Q: What does DFT (PBEsol) give for CuCdAlSe3 in Cm (remark: doubtful: the gap is so narrow that the bands may be inverted)?
A: The electron effective mass is 0.06 electron masses.

Q: What does r²SCAN+D3(BJ) give for KBa2BiO5 in Immm, No. 71?
A: The electron effective mass is 0.76 electron masses.

Q: What does rSCAN give for ZnSnPAs in R3m, No. 160 (remark: doubtful: the gap is so narrow that the bands may be inverted)?
A: The electron effective mass is 0.05 electron masses.

Task: estimate the TASK result for BeHg2Zn2Se5 in I-4m2, No. 119.
Answer: electron effective mass 0.13 electron masses

Q: What does HLE17 give for potassium aurate(III) in C2/m, No. 12?
A: The electron effective mass is 1.24 electron masses.

Q: What does HISS give for MgZnPb2As4 in I-4?
A: The electron effective mass is 0.03 electron masses.

Task: estimate the DFT (PBEsol) result for MgGe2O5 in Cmcm, No. 63.
Answer: electron effective mass 0.30 electron masses

Task: estimate the r²SCAN+D3(BJ) result for Zn2SnSiN4 in I-4.
Answer: electron effective mass 0.21 electron masses